Calculations on the interstitial-substitutional H-S pair (S on the Mo site) in molybdenum in Im-3m, No. 229 (108-site supercell, 2.18 Å apart, sharing no host neighbours, H beside 3 Mo) with r²SCAN yield a displacement of S from the ideal lattice site of 0.71 angstrom.